First-principles data

Hf2CdC in R-3m was studied in PET-OMat-S (machine-learned potential), where its Hill shear modulus equals 70.53 GPa, its Young's modulus (Voigt–Reuss–Hill average) equals 176.3 GPa, its elastic modulus C11 equals 264.9 GPa, its elastic modulus C12 equals 62.12 GPa, its elastic modulus C13 equals 53.68 GPa and its elastic modulus C33 equals 199.1 GPa.

Within PBEsol, the silver zinc gallium selenide AgZnGaSe3 in Cm is found to have a Hill shear modulus of 21.73 GPa, a Young's modulus (Voigt–Reuss–Hill average) of 58.30 GPa, a ν_H of 0.342, a polycrystalline longitudinal sound velocity of 4.011 km/s, an isotropic aggregate V_S of 1.968 km/s and a Debye temperature from elastic constants of 229.1 K.

intermetallic Ca2CdIn in P4/mmm was studied in PET-OMat-S (machine-learned potential), where its Hill shear modulus equals 18.59 GPa, its Young's modulus (Voigt–Reuss–Hill average) equals 46.78 GPa, its elastic modulus C11 equals 44.31 GPa, its elastic modulus C12 equals 23.71 GPa, its elastic modulus C13 equals 27.59 GPa and its elastic modulus C33 equals 44.36 GPa.

Within PBEsol, CoIn2 in I4/mcm is found to have a Hill shear modulus of 46.84 GPa, a Young's modulus (Voigt–Reuss–Hill average) of 108.5 GPa, an elastic modulus C11 of 135.8 GPa, an elastic modulus C12 of 63.44 GPa, an elastic modulus C13 of 10.86 GPa and an elastic modulus C33 of 75.94 GPa.

intermetallic TaMoRu3Ag3 in P-6m2 was studied in PET-OMAD-S (machine-learned potential), where its Hill shear modulus equals 85.11 GPa, its Young's modulus (Voigt–Reuss–Hill average) equals 228.8 GPa, its elastic modulus C11 equals 357.4 GPa, its elastic modulus C12 equals 202.0 GPa, its elastic modulus C13 equals 169.8 GPa and its elastic modulus C33 equals 402.9 GPa.

the rubidium lanthanum thallium bromide RbLaTl2Br6 in R3 was studied in MACE-MPA-0 (machine-learned potential), where its Hill shear modulus equals 2.73 GPa, its Young's modulus (Voigt–Reuss–Hill average) equals 7.52 GPa, its elastic modulus C11 equals 15.50 GPa, its elastic modulus C12 equals 11.05 GPa, its elastic modulus C13 equals 7.79 GPa and its elastic modulus C33 equals 10.72 GPa.

intermetallic ScPt2Zn in I4/mmm was studied in PET-MAD-S 1.6 (machine-learned potential), where its Hill shear modulus equals 60.26 GPa, its Young's modulus (Voigt–Reuss–Hill average) equals 160.7 GPa, its elastic modulus C11 equals 208.3 GPa, its elastic modulus C12 equals 134.6 GPa, its elastic modulus C13 equals 129.8 GPa and its elastic modulus C33 equals 241.7 GPa.

Within PET-OMat-S (machine-learned potential), intermetallic Zr2MoIn in P4/mmm is found to have a Hill shear modulus of 48.37 GPa, a Young's modulus (Voigt–Reuss–Hill average) of 126.4 GPa, an elastic modulus C11 of 187.9 GPa, an elastic modulus C12 of 82.12 GPa, an elastic modulus C13 of 79.56 GPa and an elastic modulus C33 of 135.5 GPa.

AgHg2InSe4 in I-42m was studied in PET-MAD-S 1.6 (machine-learned potential), where its Hill shear modulus equals 10.58 GPa, its Young's modulus (Voigt–Reuss–Hill average) equals 29.53 GPa, its elastic modulus C11 equals 54.48 GPa, its elastic modulus C12 equals 44.81 GPa, its elastic modulus C13 equals 42.97 GPa and its elastic modulus C33 equals 54.36 GPa.

Within PBEsol, In4BP3Sb2 in Cm is found to have a Hill shear modulus of 32.08 GPa, a Young's modulus (Voigt–Reuss–Hill average) of 82.35 GPa, a Γ-point frequency of the computational cell's topmost phonon branch of 655.8 1/cm, a ν_H of 0.283, an empirical-model Hv of 4.845 GPa and a polycrystalline longitudinal sound velocity of 4.470 km/s.

Within PET-MAD-S 1.6 (machine-learned potential), Cs2SrI3Cl in Immm is found to have a Hill shear modulus of 5.61 GPa, a Young's modulus (Voigt–Reuss–Hill average) of 14.53 GPa, a ν_H of 0.296, a polycrystalline longitudinal sound velocity of 2.317 km/s, an isotropic aggregate V_S of 1.248 km/s and a Debye temperature from elastic constants of 112.0 K.

the francium lanthanum oxide FrLaO2 in P63/mmc was studied in PBEsol, where its Hill shear modulus equals 29.48 GPa, its Young's modulus (Voigt–Reuss–Hill average) equals 77.82 GPa, its elastic modulus C11 equals 152.9 GPa, its elastic modulus C12 equals 59.59 GPa and its elastic modulus C13 equals 33.90 GPa.

Rb2MgC2O6 in R-3m was studied in PBEsol, where its Hill shear modulus equals 25.11 GPa, its Young's modulus (Voigt–Reuss–Hill average) equals 64.90 GPa, its ν_H equals 0.292, its polycrystalline longitudinal sound velocity equals 4.838 km/s and its isotropic aggregate V_S equals 2.622 km/s.

AgCu2AsS4 in I-42m was studied in PET-OMAD-S (machine-learned potential), where its Hill shear modulus equals 22.53 GPa, its Young's modulus (Voigt–Reuss–Hill average) equals 61.50 GPa, its elastic modulus C11 equals 97.79 GPa, its elastic modulus C12 equals 72.49 GPa, its elastic modulus C13 equals 64.55 GPa and its elastic modulus C33 equals 86.89 GPa.

the rubidium sodium phosphide Rb2NaP in P63/mmc was studied in PET-OMAD-S (machine-learned potential), where its Hill shear modulus equals 8.87 GPa, its Young's modulus (Voigt–Reuss–Hill average) equals 22.29 GPa, its elastic modulus C11 equals 31.62 GPa, its elastic modulus C12 equals 12.51 GPa, its elastic modulus C13 equals 9.85 GPa and its elastic modulus C33 equals 17.25 GPa.

Within PBEsol, KRbGa2F6 in P1 is found to have a Hill shear modulus of 9.56 GPa, a Young's modulus (Voigt–Reuss–Hill average) of 24.56 GPa, a Γ-point frequency of the computational cell's topmost phonon branch of 571.4 1/cm, a ΔH_mix relative to RbGaF3 (P-1) and KGaF3 (P-1) of 1.889 meV atom⁻¹, a ν_H of 0.285 and a polycrystalline longitudinal sound velocity of 3.039 km/s.

Within GFN1-xTB (tight binding), InGa5P4As2 in P3m1 is found to have a Hill shear modulus of 33.46 GPa, a Young's modulus (Voigt–Reuss–Hill average) of 85.86 GPa, an elastic modulus C11 of 114.9 GPa, an elastic modulus C12 of 42.41 GPa, an elastic modulus C13 of 37.06 GPa and an elastic modulus C33 of 131.3 GPa.

intermetallic Zr4AgCu in P4/mmm was studied in MACE-MPA-0 (machine-learned potential), where its Hill shear modulus equals 38.23 GPa, its Young's modulus (Voigt–Reuss–Hill average) equals 102.2 GPa, its elastic modulus C11 equals 157.9 GPa, its elastic modulus C12 equals 63.23 GPa, its elastic modulus C13 equals 93.84 GPa and its elastic modulus C33 equals 120.8 GPa.

Within PET-OMat-S (machine-learned potential), In3AlN3Sb in Pmm2 is found to have a Hill shear modulus of 37.74 GPa, a Young's modulus (Voigt–Reuss–Hill average) of 99.08 GPa, a ν_H of 0.313, a polycrystalline longitudinal sound velocity of 4.802 km/s, an isotropic aggregate V_S of 2.506 km/s and a Debye temperature from elastic constants of 315.7 K.

Within SevenNet-0 (machine-learned potential), Hf3MoN in Pm-3m is found to have a Hill shear modulus of 42.64 GPa, a Young's modulus (Voigt–Reuss–Hill average) of 118.7 GPa, an elastic modulus C11 of 331.1 GPa, an elastic modulus C12 of 107.4 GPa, an elastic modulus C44 of 19.36 GPa and a ν_H of 0.391.

Within SevenNet-0 (machine-learned potential), the lanthanum palladium silicide La2PdSi in Amm2 is found to have a Hill shear modulus of 14.75 GPa, a Young's modulus (Voigt–Reuss–Hill average) of 41.01 GPa, a ν_H of 0.391, a polycrystalline longitudinal sound velocity of 3.554 km/s, an isotropic aggregate V_S of 1.507 km/s and a Debye temperature from elastic constants of 170.4 K.

Within PET-OMAD-S (machine-learned potential), intermetallic Cd3Pt4Ga in I4/mmm is found to have a Hill shear modulus of 49.67 GPa, a Young's modulus (Voigt–Reuss–Hill average) of 135.2 GPa, an elastic modulus C11 of 207.1 GPa, an elastic modulus C12 of 137.0 GPa, an elastic modulus C13 of 140.8 GPa and an elastic modulus C33 of 214.0 GPa.

the barium beryllium silicide BaBeSi in Pnma was studied in PET-OMAD-S (machine-learned potential), where its Hill shear modulus equals 22.11 GPa, its Young's modulus (Voigt–Reuss–Hill average) equals 55.92 GPa, its ν_H equals 0.264, its polycrystalline longitudinal sound velocity equals 4.192 km/s, its isotropic aggregate V_S equals 2.373 km/s and its Debye temperature from elastic constants equals 270.2 K.

Ba2Cu2Cd2S5 in C2/m was studied in PET-OMAD-S+D3(BJ) (machine-learned potential), where its Hill shear modulus equals 24.04 GPa, its Young's modulus (Voigt–Reuss–Hill average) equals 61.29 GPa, its ν_H equals 0.275, its polycrystalline longitudinal sound velocity equals 3.711 km/s, its isotropic aggregate V_S equals 2.068 km/s and its Debye temperature from elastic constants equals 248.0 K.